Computed values

Q: What does HSE06 give for a Si vacancy near the SiO2-covered polar faces of 4H-SiC (SiO2/4H-SiC(0001) (Si face) interface 1, site in the 4H-SiC 3.2 Å from the interface, 4 C neighbours) (remark: one site in one model; the defect moves or rebonds away from this site; this method missed its lab check)?
A: The transition level above valence band of 4H-SiC (+2/+1) is 1.16 eV, the transition level below conduction band of 4H-SiC (+2/+1) is 1.98 eV, the transition level above valence band of amorphous SiO2 (+2/+1) is 3.29 eV, the transition level below conduction band of amorphous SiO2 (+2/+1) is 4.18 eV, the transition level above valence band of 4H-SiC (+1/-1) is 1.87 eV and the transition level below conduction band of 4H-SiC (+1/-1) is 1.26 eV.